Calculated properties

Formula	Space group	Method	Theoretical direct band gap [eV]	ρ_calc [g/cm^3]	Energy relative to the most stable decomposition products [meV atom⁻¹]
WTiYO5N	No. 33	HSEsol	3.72	6.71	63